First-principles data

At the r2SCAN+SOC level, the (001) facet of HfY2N3 (I4/mmm) (d_slab = 14.1 Å) shows a surface energy of 1.0 J/m².

At the r2SCAN+rVV10 level, the (110) facet of PdTi5 (P4/mmm) (d_slab = 8.2 Å) shows a surface energy of 2.0 J/m².

According to r2SCAN, the (100) surface of SrPdIn4 (P21/m) (13.2 Å film) has a surface energy of 0.8 J/m².

At the PBEsol+U level, the (001) surface of BaZnCl4 (Pbcn) (10.2 Å film) (remark: doubtful: it includes the strain energy of another functional's geometry) shows a surface energy of 0.2 J/m².

At the PBEsol level, the (110) facet of ordered AlP0.5Sb0.5 (Pmc2_1) (d_slab = 10.6 Å) shows a surface energy of 0.6 J/m².

According to r2SCAN+D3(BJ), the (101) facet of Cu2PS4 (I-42m) (d_slab = 13.8 Å) has a surface energy of 0.5 J/m².

At the rev-vdW-DF2 level, the (010) facet of ZnSnGe2O6 (C2/c) (d_slab = 10.2 Å) (remark: doubtful: it includes the strain energy of another functional's geometry) shows a surface energy of 0.5 J/m².

According to PBEsol, the (010) facet of CrSnAgSe3 (Cmcm) (d_slab = 14.4 Å) has a surface energy of 0.3 J/m².

At the MACE-MPA-0 (machine-learned potential) level, the (10-10) surface of MgRh3In2 (P-3m1) (3.9 Å film) shows a surface energy of 1.5 J/m².

According to HSE06, the (110) facet of Ni3Co2 (I4/mmm) (d_slab = 3.4 Å) (remark: doubtful: it includes the strain energy of another functional's geometry) has a surface energy of 1.7 J/m².

According to LDA, the (110) facet of GaCoGe (F-43m) (d_slab = 5.9 Å) (remark: doubtful: it includes the strain energy of another functional's geometry) has a surface energy of 1.5 J/m².

At the HSE06 level, the (11-20) facet of Sr2P (R-3m) (d_slab = 6.7 Å) (remark: doubtful: it includes the strain energy of another functional's geometry) shows a surface energy of 0.6 J/m².

At the PBEsol level, the (11-20) surface of Zr2GaN (R3m) (6.4 Å film) shows a surface energy of 1.9 J/m².

At the LDA level, the (001) surface of CsC2N5 (C2/c) (6.0 Å film) (remark: doubtful: it includes the strain energy of another functional's geometry) shows a surface energy of 0.2 J/m².

According to PBEsol, the (10-10) facet of AlGa3Ag (P6_3mc) (d_slab = 5.1 Å) has a surface energy of 0.7 J/m².

According to SevenNet-0 (machine-learned potential), the (100) surface of Ti3Co (Imm2) (5.7 Å film) (remark: doubtful) has a surface energy of 2.0 J/m².

According to vdW-DF3-opt2, the (100) facet of In2CuAgS4 (I-42m) (d_slab = 5.6 Å) (remark: doubtful: it includes the strain energy of another functional's geometry) has a surface energy of 0.7 J/m².

At the LDA level, the (001) facet of VTi2CN2 (I4/mmm) (d_slab = 12.7 Å) (remark: doubtful: it includes the strain energy of another functional's geometry) shows a surface energy of 1.5 J/m².

According to EAM (force field), the (11-20) facet of NiCo2Fe (R3m) (d_slab = 6.2 Å) has a surface energy of 2.1 J/m².

At the MEAM (force field) level, the (100) facet of AlPt5 (C2/m) (d_slab = 11.5 Å) shows a surface energy of 2.3 J/m².

At the r2SCAN level, the (100) surface of TlIO4 (I41/a) (8.8 Å film) shows a surface energy of 0.2 J/m².

At the BEEF-vdW level, the (110) facet of Cr4W3V (P4/mmm) (d_slab = 10.5 Å) (remark: doubtful: it includes the strain energy of another functional's geometry) shows a surface energy of 3.3 J/m².

At the r2SCAN level, the (010) facet of Sn2Au3Pd4 (C2/m) (d_slab = 4.1 Å) shows a surface energy of 1.1 J/m².

According to PBEsol, the (100) facet of ZnAg4 (C2/m) (d_slab = 9.5 Å) has a surface energy of 1.2 J/m².

At the HSE06 level, the (110) facet of SnOsNbLi (F-43m) (d_slab = 6.7 Å) (remark: doubtful: it includes the strain energy of another functional's geometry) shows a surface energy of 2.2 J/m².

At the r2SCAN+SOC level, the (10-10) facet of GaScMg (P6_3/mmc) (d_slab = 8.2 Å) shows a surface energy of 1.7 J/m².

At the PBEsol level, the (110) facet of half-Heusler CdNaAs (d_slab = 4.6 Å) shows a surface energy of 0.3 J/m².

At the HSE12s level, the (10-11) facet of Ag6Pd7 (R-3m) (d_slab = 4.4 Å) (remark: doubtful: it includes the strain energy of another functional's geometry) shows a surface energy of 1.0 J/m².

According to r2SCAN+rVV10, the (10-10) facet of CuMgAs (P6_3mc) (d_slab = 14.2 Å) has a surface energy of 1.3 J/m².

At the LDA level, the (001) facet of clinopyroxene ZnCaGe2O6 (d_slab = 5.2 Å) (remark: doubtful: it includes the strain energy of another functional's geometry) shows a surface energy of 1.1 J/m².

At the HISS level, the (110) facet of NiCoZr2Sb2 (I-42d) (d_slab = 4.3 Å) (remark: doubtful: it includes the strain energy of another functional's geometry) shows a surface energy of 1.7 J/m².

At the BEEF-vdW level, the (100) facet of NiRhP (P4/nmm) (d_slab = 6.9 Å) shows a surface energy of 1.7 J/m².